Calculated properties

When double perovskite Ba2CoWO6 (111) (terminated by half a layer of Co, with BaO3 beneath) is calculated with r2SCAN+U, the m_loc of the uppermost Co sites is 2.33 Bohr magnetons.
When NbVS4 (Pm) is calculated with HSE06 hybrid DFT, the calculated monolayer energy gap is 1.27 eV.
When a missing Sn atom in hafnium nickel tin half-Heusler is calculated with r2SCAN with HSE06 band edges (remark: further charges may be stable), the no. of unpaired e⁻ (charge +2) is 0.00 and the no. of unpaired e⁻ (charge +1) is 1.
We ran r2SCAN meta-GGA on the (100) surface of Ag3Sb (Pmmn) (ending in Ag3Sb over Ag3Sb) and found that its outward shift δz of outer Ag atoms with respect to mid-slab is -0.07 angstrom and its outward shift δz of outer Sb atoms with respect to mid-slab is 0.09 angstrom.
We ran r2SCAN+rVV10 on GST124 (R3m) and found that its atomic volume is 31 A^3/atom.
When Y2Au2In (100) (P4/mbm) (Au-terminated, with Y beneath) is calculated with r2SCAN meta-GGA, the work function φ is 3.9 eV.
When FeNi (20-1) (C2/m) (Fe-terminated, with Ni beneath) is calculated with r2SCAN meta-GGA, the average surface stress (fxx + fyy)/2 (positive in tension) is 0.8 N/m.
We ran r2SCAN meta-GGA on BaSrSn (100) (Pnma) (Ba-terminated, with Sr beneath, from the bulk band edges) and found that its EA is 1.7 eV.
When K vacancy in K2SrP4O12 (I-4) (in the growth that favours it most) is calculated with r2SCAN with HSE06 band edges (remark: further charges may be stable), the defect formation energy ΔHD,q (q = 0, EF = EV) is 1.10 eV and the defect formation energy ΔHD,q (q = -1, EF = EV) is 3.13 eV.
We ran r2SCAN+rVV10 with HSE06 band edges on a missing P atom in Cd2Sn2SbP3 (C2) (2b site (0, 0.77, 0.5), under growth conditions most favorable to the defect) (remark: further charges may be stable) and found that its defect formation enthalpy with the Fermi energy at midgap is 0.75 eV.
When γ-magnesium orthogermanate (100) (terminated by half a layer of Mg2O4, with Ge beneath, from the bulk band edges) is calculated with HSE06 hybrid DFT, the EA is 4.8 eV.
We ran r2SCAN+rVV10 on platinum dibismuthide (100) (Pbca) (Bi-terminated, with Bi and 2 Pt beneath) and found that its surface formation energy is 0.9 J/m^2.